Cs2BaCaZnSe4 (space group Cm, No. 8) was studied in GGA-PBEsol, where its average high-frequency dielectric constant equals 4.680 and its orientationally averaged refractive index in the long-wavelength limit equals 2.163. Zr6Ag3Al2In (space group Cmmm) was studied in r²SCAN, where its D_calc equals 7.244 g/cm^3, its nearest-neighbor distance averaged over all atoms equals 2.990 Å, its lattice constant a equals 4.363 Å, its b equals 13.10 Å, its unit-cell edge length c equals 8.340 Å and its mean nearest-neighbour (NN) distance of aluminum for a coordination number of 12 equals 3.032 Å. ZrSnC2 (space group P3m1, No. 156) was studied in SCAN+rVV10, where its calculated lowest direct band-gap energy E_dir equals 1.827 eV. Cs2H6GeO6 (space group R-3) was studied in GGA-PBEsol, where its V/N equals 12.0 A^3/atom.